Simulation summary

Compound & Symmetry & System & Functional & Remark & Result & observed \\
\hline
monoclinic Zn₂Ga₄Se₅S₃ & P2₁, No. 4 & - & r2SCAN meta-GGA & - & shear modulus μ 29 GPa; modulus of elasticity in tension 73 GPa & - \\
rhombohedral TiWN₂ & R3m, No. 160 & - & r2SCAN meta-GGA & - & bulk modulus B_0 334 GPa & - \\
cubic V₃Ru₈Al₃Sn₂ & Pm3̄m, No. 221 & - & r2SCAN+rVV10 & - & shear modulus μ 134 GPa; modulus of elasticity in tension 341 GPa & - \\
LiNiVO4 & Imma & - & r2SCAN+U & - & formation energy from the elements -2.1 eV/atom & - \\
triclinic Ag₁₅InSn₇TcSe₈S₁₆ & P1, No. 1 & - & r2SCAN meta-GGA & - & calculated VBM–CBM gap 0.4 eV & - \\
rhombohedral Th₃Sc₃Zr₄Pt₇Au₃Pb₇Sn₃ & R3m, No. 160 & - & r2SCAN+rVV10 & - & density 11.60 g/cc; energy above the convex hull of competing phases 31 meV atom⁻¹; cohesion energy 5.63 eV/atom & - \\
orthorhombic GaRhSe₃ & Pnma, No. 62 & - & r2SCAN meta-GGA & - & density 5.62 g/cc; energy above the convex hull of competing phases -13 meV atom⁻¹; cohesion energy 3.79 eV/atom & - \\
YPaO4 & I41/amd & - & r2SCAN meta-GGA & - & bulk modulus B_0 210 GPa & - \\
Zr3Pt4As4 & P-43m & interstitial He & r2SCAN meta-GGA & in a cell of 22 atoms & binding energy (BE) of one additional He atom -0.55 eV; effective volume of one added helium atom 2.9 Å3 & - \\
CuAl₅S₈ thiospinel & - & - & r2SCAN+rVV10 & - & density 3.09 g/cc; energy above the convex hull of competing phases -18 meV atom⁻¹; cohesion energy 4.58 eV/atom & Cu0.5Al2.5S4 (alloy, spinel, Fd-3m): density 3.06 g/cm³ (X-ray density) \\
tetragonal LiBaMgAlSiN₄ & I4̄, No. 82 & - & r2SCAN meta-GGA & - & bulk modulus B_0 126 GPa & - \\
orthorhombic LaThRu₂ & Pmmn, No. 59 & - & r2SCAN meta-GGA & - & shear modulus μ 23 GPa; modulus of elasticity in tension 62 GPa & - \\
orthorhombic Li₁₇Zn₁₅N₁₆(021) slab & Cmm2, No. 35 & - & r2SCAN meta-GGA & - & E_surf 0.9 J/m2 & - \\
orthorhombic PbAl₂O₄ & Ama2, No. 40 & - & r2SCAN meta-GGA & - & bulk modulus B_0 74 GPa & - \\
monoclinic La₂Os₃B₅(110) slab & C2, No. 5 & - & r2SCAN+rVV10 & - & E_surf 1.2 J/m2 & - \\
rhombohedral CsDySe₂ & R3̄m, No. 166 & - & r2SCAN+rVV10 & - & cell volume per atom 32 Å3/atom & - \\